Simulation summary

When NbGe2 (space group #180) is calculated with r²SCAN, the volume is 16 Å³ per atom.